First-principles data

[HSE06 on r²SCAN geometries] non-crystalline InGaZnO4, O atom (bonded to 2 In and 2 Zn; 3.95 Å from the defect) at interstitial H (charge -1; as a hydroxyl; nearest metals Zn at 2.3 Å, Ga at 2.3 Å, In at 2.6 Å, Ga at 2.7 Å and Ga at 3.2 Å) (remark: such values missed their lab check; a learned potential made the glass; it may ionize in a larger cell; metals trap two of the electrons, and in HSE06 such forms are almost never as stable as charge +1; includes a lasting rearrangement of the glass; the sign means little, as η is near 1): ¹⁷O C_Q = 2.05 MHz
[HSE06 on r²SCAN geometries] a-InGaZnO (In:Ga:Zn = 3:1:2), O atom (bonded to 1 In and 3 Zn at 1.97 to 2.17 Å), quenched structure 5, no defects (remark: such values missed their lab check; a learned potential made the glass): ¹⁷O C_Q = 1.85 MHz
[LAK on r²SCAN geometries] a-InGaZnO (In:Ga:Zn = 1:4:1), O atom (bonded to 2 In and 1 Ga; 3.33 Å from the defect) at an O vacancy (charge +2; the missing O was bonded to 1 In and 2 Ga; nearest metals Ga at 2.6 Å, In at 2.7 Å, Ga at 3.1 Å, Ga at 3.3 Å and Zn at 3.4 Å) (remark: such values missed their lab check; a learned potential made the glass; includes a lasting rearrangement of the glass): ¹⁷O C_Q = 5.59 MHz
[r²SCAN] amorphous indium-zinc oxide (2:1 In:Zn), O atom (bonded to 2 In and 1 Zn; to 2 In and 2 Zn without the defect; 3.81 Å from the defect) at an O vacancy (charge +2; the missing O was bonded to 3 In and 1 Zn; nearest metals Zn at 1.9 Å, In at 2.3 Å, In at 2.6 Å, In at 2.7 Å and In at 3.2 Å) (remark: such values missed their lab check; a learned potential made the glass): ¹⁷O C_Q = 3.75 MHz, asymmetry parameter η of the electric field gradient tensor = 0.52
[r²SCAN] a-InGaZnO (In:Ga:Zn = 2:1:1), O atom (bonded to 2 In, 1 Ga and 1 Zn at 1.93 to 2.16 Å) (the higher in coupling of 2 such), quenched structure 2, no defects (remark: such values missed their lab check; a learned potential made the glass; the sign means little, as η is near 1): ¹⁷O C_Q = -0.89 MHz, asymmetry parameter η of the electric field gradient tensor = 0.99
[HSE06 on r²SCAN geometries] a-InGaZnO (In:Ga:Zn = 10:1:1), O atom (bonded to 4 In at 2.15 to 2.42 Å), quenched structure 1, no defects (remark: such values missed their lab check; a learned potential made the glass): ¹⁷O C_Q = -3.60 MHz
[LAK on r²SCAN geometries] a-InGaZnO (In:Ga:Zn = 1:1:2), O atom (bonded to 2 In and 2 Zn; 3.06 Å from the defect) at interstitial H (charge -1; as H on metal; nearest metals Zn at 1.7 Å, Zn at 1.7 Å, Zn at 2.7 Å, In at 2.9 Å and Zn at 3.0 Å) (remark: such values missed their lab check; a learned potential made the glass; usually not the lowest form at this charge): ¹⁷O C_Q = -3.45 MHz
[LAK on r²SCAN geometries] a-InGaZnO (In:Ga:Zn = 2:1:2), O atom (bonded to 2 In and 2 Zn; 3.59 Å from the defect) at an O vacancy holding two H (charge +2; as one H on metal and a hydroxyl; the missing O was bonded to 3 In and 1 Ga; nearest metals Ga at 1.8 Å, In at 2.3 Å, In at 2.5 Å, In at 2.5 Å and Ga at 3.6 Å) (remark: such values missed their lab check; a learned potential made the glass; the sign means little, as η is near 1): ¹⁷O C_Q = 1.94 MHz
[LAK on r²SCAN geometries] amorphous Ga-Zn oxide (Ga:Zn = 5:1), O atom (bonded to 2 Ga and 1 Zn; 3.99 Å from the defect) at interstitial H (charge +1; as a hydroxyl; nearest metals Ga at 2.5 Å, Zn at 2.6 Å, Ga at 2.8 Å, Ga at 3.4 Å and Zn at 3.5 Å) (remark: such values missed their lab check; a learned potential made the glass; includes a lasting rearrangement of the glass): ¹⁷O C_Q = 5.07 MHz
[LAK on r²SCAN geometries] a-InGaZnO (In:Ga:Zn = 1:2:1), O atom (neighbours Ga at 1.83 Å (which has 4 O), Ga at 1.85 Å (4 O), Zn at 1.99 Å (5 O); 2.86 Å from the defect) at an O vacancy holding one H (charge +1; as H on metal; the missing O was bonded to 1 In, 2 Ga and 1 Zn; nearest metals Zn at 1.9 Å, In at 2.0 Å, Ga at 2.4 Å, Ga at 2.9 Å and Ga at 3.2 Å) (remark: such values missed their lab check; a learned potential made the glass; includes a lasting rearrangement of the glass): ¹⁷O C_Q = 5.31 MHz, asymmetry parameter η of the electric field gradient tensor = 0.26
[LAK on r²SCAN geometries] a-InGaZnO (In:Ga:Zn = 1:3:6), O atom (bonded to 1 Ga and 2 Zn; to 2 Ga and 2 Zn without the defect; 1.87 Å from the defect) at interstitial H (charge -1; as a hydroxyl; nearest metals Ga at 2.3 Å, Zn at 2.4 Å, Zn at 2.5 Å, Zn at 2.6 Å and Zn at 2.6 Å) (remark: such values missed their lab check; a learned potential made the glass; metals trap two of the electrons, and in HSE06 such forms are almost never as stable as charge +1; includes a lasting rearrangement of the glass): ¹⁷O C_Q = 4.38 MHz
[r²SCAN] a-InGaZnO (In:Ga:Zn = 3:1:1), O atom (bonded to 2 In and 2 Ga; 3.79 Å from the defect) at interstitial H (charge -1; as a hydroxyl; nearest metals Zn at 2.3 Å, Zn at 2.4 Å, Ga at 2.5 Å, Ga at 2.6 Å and In at 2.6 Å) (remark: such values missed their lab check; a learned potential made the glass; it may ionize in a larger cell; metals trap two of the electrons, and in HSE06 such forms are almost never as stable as charge +1): ¹⁷O C_Q = -1.99 MHz, asymmetry parameter η of the electric field gradient tensor = 0.81
[HSE06 on r²SCAN geometries] amorphous gallium-zinc oxide (1:5 Ga:Zn), O atom (bonded to 2 Ga and 1 Zn; 3.38 Å from the defect) at an O vacancy holding one H (charge +1; as H on metal; the missing O was bonded to 1 Ga and 3 Zn; nearest metals Zn at 1.5 Å, Zn at 2.1 Å, Zn at 2.1 Å, Ga at 2.4 Å and Zn at 3.4 Å) (remark: such values missed their lab check; a learned potential made the glass): ¹⁷O C_Q = 4.16 MHz
[HSE06 on r²SCAN geometries] amorphous indium-zinc oxide (1:3 In:Zn), O atom (bonded to 4 Zn; 4.00 Å from the defect) at interstitial H (charge +1; as a hydroxyl; nearest metals Zn at 2.4 Å, Zn at 2.5 Å, Zn at 2.6 Å, In at 2.7 Å and Zn at 2.8 Å) (remark: such values missed their lab check; a learned potential made the glass; includes a lasting rearrangement of the glass): ¹⁷O C_Q = 3.15 MHz
[r²SCAN with semicore states] non-crystalline In2O3, O atom (bonded to 4 In at 2.17 to 2.38 Å), quenched structure 3, no defects (remark: such values missed their lab check; a learned potential made the glass): ¹⁷O C_Q = 2.29 MHz
[r²SCAN] amorphous indium-gallium oxide (2:1 In:Ga), O atom (bonded to 4 In at 2.08 to 2.40 Å), quenched structure 2, no defects (remark: such values missed their lab check; a learned potential made the glass): ¹⁷O C_Q = 2.43 MHz, asymmetry parameter η of the electric field gradient tensor = 0.85
[LAK on r²SCAN geometries] amorphous indium-gallium oxide (1:2 In:Ga), O atom (bonded to 2 In and 2 Ga at 1.86 to 2.36 Å), quenched structure 1, no defects (remark: such values missed their lab check; a learned potential made the glass): ¹⁷O C_Q = -1.83 MHz
[LAK on r²SCAN geometries] non-crystalline Ga2O3, O atom (bonded to 3 Ga; 2.21 Å from the defect) at an O vacancy (charge 0; the missing O was bonded to 3 Ga; nearest metals Ga at 1.4 Å, Ga at 1.5 Å, Ga at 2.3 Å, Ga at 3.2 Å and Ga at 3.6 Å) (remark: such values missed their lab check; a learned potential made the glass): ¹⁷O C_Q = 4.28 MHz
[r²SCAN] a-InGaZnO (In:Ga:Zn = 1:1:4), O atom (bonded to 1 Ga and 3 Zn; 2.70 Å from the defect) at an O vacancy (charge 0; the missing O was bonded to 1 In, 1 Ga and 2 Zn; nearest metals Ga at 1.6 Å, Zn at 1.7 Å, In at 2.4 Å, Zn at 2.6 Å and Zn at 3.3 Å) (remark: such values missed their lab check; a learned potential made the glass): ¹⁷O C_Q = -1.82 MHz, asymmetry parameter η of the electric field gradient tensor = 0.25
[LAK on r²SCAN geometries] amorphous In-Ga-Zn oxide (In:Ga:Zn = 4:1:1), O atom (bonded to 1 In and 2 Ga; 3.39 Å from the defect) at interstitial H (charge +1; as a hydroxyl; nearest metals Ga at 2.4 Å, In at 2.7 Å, In at 2.7 Å, Ga at 2.9 Å and Ga at 3.1 Å) (remark: such values missed their lab check; a learned potential made the glass): ¹⁷O C_Q = 4.17 MHz
[r²SCAN] a-InGaZnO (In:Ga:Zn = 5:1:6), O atom (neighbours Zn at 1.93 Å (which has 4 O), Zn at 1.95 Å (3 O), In at 2.06 Å (4 O); 3.0 Å from the defect) at an O vacancy holding one H (charge -1; as H on metal; the missing O was bonded to 1 In, 1 Ga and 1 Zn; nearest metals Ga at 1.8 Å, Zn at 2.1 Å, In at 2.7 Å, In at 3.0 Å and Zn at 3.0 Å) (remark: such values missed their lab check; a learned potential made the glass; it may ionize in a larger cell; metals trap two of the electrons, and in HSE06 such forms are almost never as stable as charge +1; includes a lasting rearrangement of the glass): ¹⁷O C_Q = 2.92 MHz, asymmetry parameter η of the electric field gradient tensor = 0.83
[HSE06 on r²SCAN geometries] amorphous gallium-zinc oxide (2:1 Ga:Zn), O atom (bonded to 2 Ga and 1 Zn; 3.04 Å from the defect) at an O vacancy holding one H (charge -1; as H on metal; the missing O was bonded to 3 Ga; nearest metals Ga at 1.8 Å, Ga at 2.4 Å, Ga at 2.5 Å, Ga at 2.6 Å and Zn at 3.0 Å) (remark: such values missed their lab check; a learned potential made the glass; metals trap two of the electrons, and in HSE06 such forms are almost never as stable as charge +1): ¹⁷O C_Q = 6.31 MHz
[HSE06 on r²SCAN geometries] a-InGaZnO (In:Ga:Zn = 2:2:1), O atom (bonded to 1 In, 1 Ga and 1 Zn; 3.74 Å from the defect) at interstitial H (charge -1; as H on metal; nearest metals Zn at 1.7 Å, Ga at 1.7 Å, Ga at 3.1 Å, Ga at 3.4 Å and Zn at 3.5 Å) (remark: such values missed their lab check; a learned potential made the glass; usually not the lowest form at this charge): ¹⁷O C_Q = 6.23 MHz
[r²SCAN with semicore states] a-InGaZnO (In:Ga:Zn = 5:1:3), O atom (bonded to 2 In and 1 Ga at 1.80 to 2.19 Å), quenched structure 1, no defects (remark: such values missed their lab check; a learned potential made the glass): ¹⁷O C_Q = 4.04 MHz